DFT results

With r2SCAN+rVV10, we obtain for the reaction [C2H3O2]* + Ru(dmbd)(CO)3 → [C2H3O2]Ru(dmbd)(CO)2* + CO (Ru(dmbd)(CO)3 = tricarbonyl(2,3-dimethylbutadiene)ruthenium) at a full inhibitor layer of acetic acid (bound by AcOH + OH* → C2H3O2* + H2O; 3.4 per nm²) on amorphous SiO2 with 4.1 OH per nm² (1.45 nm² cell) (remark: not checked against measurements; one patch of a glass that a learned potential made; the slab has a lower form) a final-state energy with products adsorbed, relative to reactants at infinite separation of 0.57 eV and a ΔE_rxn (separated reactants → separated products) of 0.75 eV. Calculations on cyclo[CCCCH(O)CH]* → CCHCH(O)CC* on Ru(10-15) with optB88-vdW//rev-vdW-DF2 (remark: not checked against measurements) yield a ΔE_rxn (species adsorbed separately) of -0.69 eV. Calculations on the reaction H2O* + I* → HI* + OH* on Mo(321) with RPBE//rev-vdW-DF2 (remark: not checked against measurements) yield a ΔE_rxn (species adsorbed separately) of 0.79 eV. Calculations on the etch step (*Si)GeCl3 + *Si-Cl → *Si-*Si + GeCl4(g), where the two that stay were already bonded before the step (GeCl4 leaving, with a neighbour's Cl; once the site has reacted with 2 Cl2; Ge in place of the reacting Si atom) on Si(100)-(2×1) slab fully Cl-capped at the dimers, one Cl per dimer atom (1.18 nm² cell) with RPBE//r2SCAN+rVV10 (remark: r2SCAN+rVV10 missed its lab check on desorption; includes the strain of a crowded layer) yield a ΔE to the separated products of -2.16 eV. With r2SCAN+rVV10//rev-vdW-DF2, we obtain for the reaction Co(tmeda)* → Co* + tmeda* on Co/Si-terminated CoSi(100) (tmeda: tetramethylethylenediamine) (remark: this method puts whole depositions too far uphill; the energy of spin polarization is rev-vdW-DF2's; the slab's lower magnetic state isn't used) a ΔE_rxn (species adsorbed separately) of 0.51 eV. Calculations on the reaction W((CH3)3CN)2(N(CH3)2)2* + O* → W((CH3)3CN)2(CH3NCH2)(N(CH3)2)* + OH* on W(110) with r2SCAN+rVV10//rev-vdW-DF2 (remark: this method puts whole depositions too far uphill) yield a ΔE_rxn (species adsorbed separately) of 0.11 eV. With RPBE//rev-vdW-DF2, we obtain for the reaction NHN* → NH* + N* on Rh(211) (remark: not checked against measurements) a ΔE_rxn (species adsorbed separately) of -1.03 eV.